Calculated properties

When the reaction cyclo[CH(O)CHCHCHCHCH]* → cyclo[CCHCHCH(O)CHCH]* + H* on Mo(110) is calculated with optB88-vdW//rev-vdW-DF2 (remark: not checked against measurements), the reaction energy for separately adsorbed reactants and products is 0.11 eV. When H_i near the a-Al2O3/a-InGaZnO4 interface (host a-InGaZnO4, depth from interface 1: 1.7 Å, bonded neighbors: 1 O at q = +1, 2 In at q = -1) is calculated with HSE06 (remark: one site in one model; one charge is only metastable; the glass itself may hold the carrier; its depth differs with its charge; this method missed its lab check), the Fermi level above the amorphous InGaZnO4 VBM at which charge states +1 and -1 have equal formation energy is 3.15 eV, the E_CBM(a-InGaZnO4) − ε(+1/-1) is -0.53 eV, the Fermi level above the amorphous Al2O3 VBM at which charge states +1 and -1 have equal formation energy is 2.75 eV and the E_CBM(a-Al2O3) − ε(+1/-1) is 2.69 eV. When Hf0.5Zr0.5O2 (polar orthorhombic, No. 29) doped with La and Ta on 12.5% and 12.5% of the cation sites respectively (at zero stress, one Hf12Zr12La4Ta4O64 SQS realization, spatially uniform switching, roles of polar and spacer layers exchanged) is calculated with r2SCAN+rVV10 (remark: not checked against measurements; the polar phase is strongly distorted; the saddle didn't fully converge; the band's highest image may be no saddle), the ferroelectric switching barrier is 16.7 meV per formula unit. When the gas-phase dissociation i-C3F7I → CF3CFICF2 + F (parent molecule: heptafluoro-2-iodopropane) is calculated with r2SCAN-D4//ωB97X-D3(BJ) (remark: not checked against measurements), the BDE(0 K) is 4.97 eV. When the tungsten(750) surface (No. 229) (miscut from (110), without reconstruction) is calculated with r2SCAN+rVV10 on rescaled PBEsol geometries (remark: not checked against measurements), the work function φ is 4.69 eV. In experiments on W (Im-3m), the work function is 4.47 eV. We ran ωB97M-V/SMD//B3LYP-D4 on the oxidation of the Ge–H bond in the germanium cluster model GeH(GeH3)2-H by HO2⁻ in water (4 additional explicit water molecules, 1 M etchant, single-step oxidation) (remark: this method missed its lab check; probably too high, as this functional overestimates saddles with a long O-O bond) and found that its electronic energy of the transition state relative to the separated reactants (Ge-O forms, H-O forms, Ge-H breaks and O-O breaks) is 86.5 kJ/mol. When an inhibitor layer of acetone (bound by acetone → C3H5O* + ½ H2) on clean Ru(0001) (surface cell area 1.57 nm²) is calculated with rev-vdW-DF2//r2SCAN+rVV10 (remark: r2SCAN+rVV10 missed its lab check on layers' densities and losses), the saturation coverage, until sites run out or further molecules gain over 1.0 eV less than the first is 4.4 molecules per nm². We ran ωB97X-D3(BJ) on the product complex for the gas-phase ligand-exchange reaction MoOF4 + Si2H6 → MoH(O)F3 + SiH3SiH2F (spin-zero state) and found that its r_Si–F (bond formed during the reaction) is 1.65 angstrom and its silicon-fluorine bond order from Mayer analysis for the bond that the reaction forms is 0.88. When gaseous InCl2(OSiH3) (name: dichloro(siloxo)indium) is calculated with ωB97X-D3(BJ), the energy of zero-point vibrations is 0.862 eV, the lowest harmonic vibrational frequency is 30 cm⁻¹ and the highest harmonic frequency ω_max is 2260 cm⁻¹. When the Σ7 (111) twist grain boundary in fcc Al is calculated with RPBE (remark: the same calculation in r2SCAN missed its lab check), the grain boundary formation energy is 0.227 J/m^2. We ran r2SCAN+rVV10//rev-vdW-DF2 on the reaction ScBr3* → ScBr2* + Br* on Al/Sc-terminated Al3Sc(111) (remark: this method puts whole depositions too far uphill) and found that its reaction energy for separately adsorbed reactants and products is 0.68 eV. We ran r2SCAN+rVV10 on zinc and tungsten co-doped zinc blende AlN, 6.25 at.% Zn and 2.08 at.% W on the cation sublattice (fully relaxed, single Al44Zn3WN48 SQS) and found that its average Bader charge per Al atom is 2.49 e, its average Bader charge per Zn atom is 1.07 e, its average Bader charge per W atom is 2.49 e and its average Bader charge per N atom is -2.40 e. We ran HSE06-D3(BJ)//r2SCAN+rVV10 on the reaction O-H* + Ru(acac)3 → O-Ru(acac)2* + Hacac (Ru(acac)3 = tris(acetylacetonato)ruthenium) on amorphous MoO3 with 4.1 OH per nm² (a model of molybdenum's native oxide) (1.46 nm² cell) (remark: r2SCAN+rVV10 missed its lab check on barriers; an electron probably moves on adsorption; from a constrained structure, not a true saddle; one patch of a glass that a learned potential made; the adsorbed molecule is an ion) and found that its activation barrier from the adsorbed state is 1.42 eV. We ran DD-PBE0 on HSE06 geometries on substitutional W on the Si site in 4H-silicon carbide (4H polytype, charge -1, spin 3/2, on the hexagonal site of Si, about C3v symmetry, nucleus: Si with 4 C at 1.85 to 1.90 Å, 3.11 Å from the atom with the most spin, mean of 6 alike) (remark: the isotropic part lacks core polarization) and found that its A_iso(²⁹Si) is -17.1 MHz and its axial component b of the ²⁹Si hyperfine tensor (A∥ = a + 2b) is -0.88 MHz. We ran rev-vdW-DF2 on Sc-terminated ScSi(010) with one Si atom 2.1 Å below the surface replaced by F (axes c < a < b, F relaxes off the site) (remark: this method missed its lab check on pure metals) and found that its substitution energy of F for Si (F referenced to gas-phase HF minus ½ H2, Si to solid Si) is 0.16 eV and its E_segr from a like site at 5.4 Å depth to this site (negative if exothermic) is -0.16 eV. When IrH(PF3)2 adsorbed on Al/Ir-terminated IrAl(110) is calculated with rev-vdW-DF2, the d_min(Ir–Al), adsorbate Ir to surface Al is 2.54 angstrom, the shortest Ir(adsorbate)–Ir(surface) bond length is 2.71 angstrom, the d_min(H–Ir), adsorbate H to surface Ir is 1.71 angstrom, the Ir–P bond length in the adsorbate is 2.17 angstrom, the longest F–P bond in the adsorbed species is 1.59 angstrom and the Ir–H bond length in the adsorbate is 1.87 angstrom. When the reaction Ge2H6(g) → Ge2H5* + H* (dissociative adsorption) at neighbouring atoms of two dimers in one row (bare Si and bare Si) on Si(001)-(2×1) with all other surface sites capped by H (2.36 nm² supercell) is calculated with transition-state theory on r2SCAN+rVV10 (remark: this method missed its lab check on barriers; the saddle may be that of another motion), the log10 of the rate coefficient in s⁻¹ for crossing the barrier out of the adsorbed state at 800 °C is 11.6 and the log10 of the rate coefficient in s⁻¹ for crossing the barrier out of the adsorbed state at 1000 °C is 11.6. We ran LAK on r2SCAN geometries on a Zn atom (bonded to 4 O at 1.88 to 2.34 Å) in reduced-density amorphous InGaZnO4 (ρ = 4.75 g cm⁻³) (melt-quench model no. 8, without defects) (remark: such values missed their lab check; a learned potential made the glass; the sign means little, as η is near 1) and found that its ⁶⁷Zn quadrupole coupling constant (C_Q) is -36.3 MHz. We ran ωB97M-V//ωB97X-D3(BJ) on the gas-phase reaction Mo(N(CH3)2)4 + SiH3OH → Mo(N(CH3)2)3(OSiH3) + HN(CH3)2 (second reactant: a molecular model of a lone silanol, in its smallest model; surface modeled: silica) and found that its Eckart tunneling correction factor for the highest transition state at 100 °C is 1, its Eckart tunneling correction factor for the highest transition state at 200 °C is 1, its Eckart tunneling correction factor for the highest transition state at 300 °C is 1 and its Eckart tunneling correction factor for the highest transition state at 400 °C is 1. We ran r2SCAN+rVV10//rev-vdW-DF2 on the reaction AlH(CH3)2Br* + TiBr3* → Ti(CH3)Br3* + AlH(CH3)Br* on the Al-terminated Al3Ti(110) surface (remark: the same calculation in rev-vdW-DF2 missed its lab check; may include the slab's own magnetism; the program warned about an electronic state) and found that its energy barrier measured from the isolated adsorbed reactants is 0.48 eV. When Ni_4/1T-HfS2 (monolayer) (lowest-energy structure found, unreacted with the surface) is calculated with rev-vdW-DF2 (remark: the same calculation in r2SCAN+rVV10 missed its lab check), the binding energy per atom relative to isolated adatoms (positive = bound) is -0.37 eV, the binding energy of one atom to the rest of the adsorbed cluster, relative to an isolated adatom (positive if bound) is -0.53 eV, the per-atom energy with the bulk metal as zero is 0.80 eV and the binding energy relative to separate adsorbed clusters of 2 and 2 atoms (positive if bound) is 0.13 eV. We ran scalar-relativistic MP2 on an isolated Co⁰–Ru⁰ atom pair (different orbitals for different spins, lowest state found) (remark: unlike r2SCAN's) and found that its N_α − N_β at R = 0.6 Å is 1 and its N_α − N_β at R = 1.5 Å is 1. We ran LAK + Boltzmann transport with a constant relaxation time on InNi2Zr2 (No. 127) (relaxed using the r2SCAN functional) (remark: the same calculation in r2SCAN missed its lab check on Hall coefficients for a constant mean free path; so anisotropic that a polycrystal's value can lie far from the mean) and found that its weak-field ordinary Hall coefficient at 295 K with the magnetic field along the a axis is 3.51 ×10⁻¹⁰ m³/C, its ordinary part of the weak-field Hall coefficient at 295 K for H//c (R_H < 0 if electron-like) is 9.71 ×10⁻¹⁰ m³/C and its ordinary Hall coefficient R_0 in the weak-field limit at 295 K, averaged over directions (negative for electron-like carriers) is 5.58 ×10⁻¹⁰ m³/C. We ran r2SCAN+rVV10 on t-ZrO2:Nd (P42/nmc) with 6.25% Nd on the cation sublattice and 1.56% charge-compensating V_O on the O sublattice (fully relaxed, single Zr30Nd2O63 SQS) (remark: the cell is held, and may deform if free) and found that its effective polar vibrational mode frequency is 190 cm⁻¹. We ran optB88-vdW//r2SCAN+rVV10 on the reaction Ru(chd)(CO)3 → Ru(chd)(CO)2* + CO* (Ru(chd)(CO)3 = tricarbonyl(1,3-cyclohexadiene)ruthenium) at a full inhibitor layer of butanal (bound by butanal → C4H7O* + ½ H2; 5.6 per nm²), less one molecule per cell, on bare TiN(100) (1.78 nm² cell) (remark: not checked against measurements) and found that its apparent activation energy relative to the separated reactants is 1.14 eV, its shift of the transition-state energy by the inhibitor, inhibited less uninhibited surface, each at its best site is 1.88 eV and its energy change of reaction from isolated reactants to adsorbed products is 0.59 eV. We ran HSE06 on H_i near the a-HfO2/a-In2O3 interface (host a-In2O3, depth from interface 2: 6.8 Å, bonded neighbors: 1 O at q = +1, 2 In at q = -1) (remark: one site in one model; a metastable level; not converged with the cell's size; its depth differs with its charge; this method missed its lab check) and found that its Fermi level above the amorphous In2O3 VBM at which charge states 0 and -1 have equal formation energy is 1.77 eV, its E_CBM(a-In2O3) − ε(0/-1) is 0.27 eV, its Fermi level above the amorphous HfO2 VBM at which charge states 0 and -1 have equal formation energy is 1.88 eV and its E_CBM(a-HfO2) − ε(0/-1) is 3.68 eV. We ran rev-vdW-DF2 on r2SCAN+rVV10 geometries on one He atom in BPSG dielectric containing three boron and two phosphorus atoms per 14 silicon atoms (represented by Si28B6P4O75) (remark: not checked against measurements; the glass is a bond-switching model) and found that its median lowest-site insertion energy E_ins (5 cells, free-gas reference, negative = bound) is -0.06 eV. When substitutional Li on the Ga site in cubic gallium arsenide (growth conditions chosen to minimise the dopant's formation energy, chemical potentials of -1.15 eV (Li) and -0.89 eV (Ga) referenced to the elements) is calculated with r2SCAN with HSE06 band edges + a hydrogenic model with r2SCAN's band mass (remark: not checked against measurements), the defect formation energy ΔH_D,q (q = 0, E_F = E_V) is 2.22 eV and the defect formation energy ΔH_D,q (q = -1, E_F = E_V) is 2.25 eV. We ran transition-state theory on r2SCAN+rVV10 on the reaction O-H* + RuO4 → O-RuO3(OH)* at a full inhibitor layer of 1,2,4-triazole (bound by triazole + OH* → C2H2N3* + H2O; 3.4 per nm²), less one molecule per cell, on a-SiO2 with an OH site density of 4.1 sites/nm² (lateral cell area 1.45 nm², under 10 Pa of gas) (remark: not checked against measurements; one patch of a glass that a learned potential made; the product can fall back, so it assumes a further step that takes 1 s; the slab has a lower form; with estimated vibrations) and found that its log10 of the net rate per site in s⁻¹ at 150 °C, for this reaction in the absence of competing ones is -21.8, its log10 of the net rate per site in s⁻¹ at 250 °C, for this reaction in the absence of competing ones is -20.0 and its log10 of the net rate per site in s⁻¹ at 350 °C, for this reaction in the absence of competing ones is -18.7. When the gas-phase ion-pair formation e⁻ + As(vinyl)2 → As(vinyl)⁻ + C2H3⁺ + e⁻ is calculated with PBE0-D3(BJ)//ωB97X-D3(BJ) (remark: not checked against measurements), the thermodynamic threshold energy at 0 K is 10.74 eV. We ran rev-vdW-DF2 on SiClI3 adsorbed on Ru/Si-terminated CsCl-type RuSi(110) (remark: some starts fell apart, so it may be short-lived) and found that its d_min(I–Ru), adsorbate I to surface Ru is 2.79 angstrom, its Cl–Si bond length in the adsorbate is 2.07 angstrom and its longest Si–I bond in the adsorbed species is 2.55 angstrom. We ran r2SCAN+rVV10 on r2SCAN geometries on an extra Pb atom in porous organosilicate dielectric (SiCOH) with 2 CH3 : 3 Si (charge q = +2, E_F − E_VBM = E_g/2, mean of the per-cell minimum-energy sites) (remark: not checked against measurements; the glass is a bond-switching model) and found that its dissolution energy relative to bulk Pb is 3.35 eV and its E_sol (ref. free Pb atom) is 0.26 eV.